DFT results

ordered YTiGe0.5Si0.5 [P4mm]
functional: r2SCAN
volume scaling exponent of the magnetic moment: 0.48
bulk modulus: 92.5 GPa

ordered SrPd2Sb1.5P0.5 [P-4m2]
functional: r2SCAN
interband imaginary permittivity ε″ at 3 eV: 4.8
interband imaginary permittivity ε″ at 5 eV: 7.0

Sc8BiSb5 (scandium bismuth antimonide) [I-4], 121Sb Mössbauer spectroscopy
functional: r2SCAN
⟨δ⟩ relative to InSb: 1.61 mm/s

KEuSiS4 [P21]
functional: r2SCAN
zz component of the K electric-field-gradient tensor in its principal axis system: 0.87 ×10²¹ V/m²
quadrupole asymmetry parameter for potassium: 0.41
magnitude of e²qQ/h at the K site: 1.27 MHz
K NQR frequency ν_NQR (highest line): 0.652 MHz
zz component of the Si electric-field-gradient tensor in its principal axis system: -0.89 ×10²¹ V/m²
quadrupole asymmetry parameter for silicon: 0.53